First-principles data

PBE run on NiBe₂B₂ [Pmmn] finished: magnetic moment = 0.00 μB/atom
r²SCAN run on KNaTi₂O₅ [Cm] finished: density = 2.96 g/cm³, energy above competing phases = 39 meV/atom, cohesive energy = 5.71 eV/atom
r²SCAN run on Sc₄AsP₂ [I-42d] finished: density = 4.10 g/cm³, energy above competing phases = 54 meV/atom, cohesive energy = 5.10 eV/atom, states at Fermi level = 0.90 per eV per atom
PBE run on ZnBr₆ [I4₁/a] finished: magnetic moment = 0.00 μB/atom
r²SCAN+rVV10 run on Ti₃TaNb₃Mo [R3m] finished: formation energy = 0.04 eV/atom
r²SCAN run on NbRhAs [Pnma] finished: bulk modulus = 216 GPa
r²SCAN+U+rVV10 run on Mn2O(SeO3)2 [Cm] finished: volume = 13.2 Å³/atom
r²SCAN run on BeAl₂O₄ [P-3m1] finished: density = 3.68 g/cm³, cohesive energy = 6.36 eV/atom [observed: BeAl2O4 (chrysoberyl, Pnma): density = 3.7 g/cm³ (from specific gravity)]
HSE06 run on Cu2HgSiS4 [I-4] finished: calculated least direct gap = 1.99 eV
r²SCAN run on Sr₂FeOsO₆ [P4/m] finished: magnetisation μ0M in r2SCAN = 0.00 T
r²SCAN+rVV10 run on RbFeBeAs₂ [Pmmn] finished: formation energy = -0.39 eV/atom
r²SCAN+U run on Fe3SiO5 [C2/m] finished: formation energy = -1.95 eV/atom